DFT results

With PET-OMat-S (machine-learned potential), we obtain for WTiO₅ (space group Amm2, #38) (-4.5% biaxial strain in the (100) plane, other dimensions held) an energy relative to the unstrained cell of 92.83 meV/atom and a mean in-plane stress, positive in tension of -27.83 GPa.

In experiments on Zr3N4 (phase not stated), the density is 5.9 g/cm³. Calculations on spinel Zr₃N₄ with GGA-PBE yield a density of 5.699 g/cm³, a mean distance to the nearest neighbour of 2.140 Å, a lattice constant a of 9.160 Å and a mean distance from the Zr site to its first shell of neighbours of 2.192 Å.

With GGA-PBE, we obtain for In2PSb (space group R3m) (+1.2% uniaxial strain along [1-100]) a mean transverse strain of -0.322 %.

Calculations on Tm3Co11B4 (space group P6/mmm) with GGA-PBE yield a volume of 11.6 Å³ per atom.

With MACE-MPA-0 (machine-learned potential), we obtain for Ni₄PdCo₂Fe (space group P4̄m2, #115) a shear modulus (Hill average) of 95.41 GPa, a Young's modulus (Hill average) of 246.0 GPa, an elastic constant C11 of 275.9 GPa, an elastic constant C12 of 149.4 GPa, an elastic constant C13 of 155.6 GPa and an elastic constant C33 of 278.2 GPa.

With rigid-ion Morse (force field), we obtain for ordered Ge₀.₇₅Si₀.₂₅O₂ (space group Immm, #71) (-1.2% uniaxial strain along [100]) a volume of 9.1 Å³ per atom.

With PET-MAD-S 1.6 (machine-learned potential), we obtain for InB₂P₃ (space group R3, #146) a shear modulus (Hill average) of 57.02 GPa, a Young's modulus (Hill average) of 141.8 GPa, an elastic constant C11 of 196.7 GPa, an elastic constant C12 of 56.33 GPa, an elastic constant C13 of 55.93 GPa and an elastic constant C33 of 120.5 GPa.

With HSE06@PBE, we obtain for Be2LuN2Cl (space group P-6m2) a calculated band gap of 2.17 eV.

Calculations on Ni2CuSn (space group Ama2) (+2.4% biaxial strain in the (001) plane) with PET-MAD-S 1.6 (machine-learned potential) yield an energy relative to the unstrained cell of 11.98 meV/atom and a mean in-plane stress, positive in tension of 6.059 GPa.

Calculations on a nanosheet of HfTe₅ with SevenNet-l3i5 (machine-learned potential) yield an energy of formation of -0.47 eV per atom.

With r2SCAN+D3(BJ), we obtain for MoWTa₂S₈ (space group Pmm2, #25) a volume of 18.7 Å³ per atom.

Calculations on L11 CuNi with GGA-PBEsol yield a mean Fermi velocity of 3.524 10⁵ m/s.

With GGA-PBE, we obtain for VTaN₂ (space group P6̄m2, #187) a volume of 9.9 Å³ per atom.

Calculations on Cu₂Co₂As (space group P2, #3) with GGA-PBE yield a largest spin moment on one atom of 1.050 μB.

Calculations on TiZrMn₂O₆ (space group R3, #146) with GGA-PBEsol (remark: doubtful) yield a hole mass (harmonic mean over directions) of 3.484 m_e.

Calculations on CuPt-ordered In₀.₅Ga₀.₅As (+1% biaxial strain in the (0001) plane) with GGA-PBEsol yield a strain normal to the (0001) plane of -0.543 %.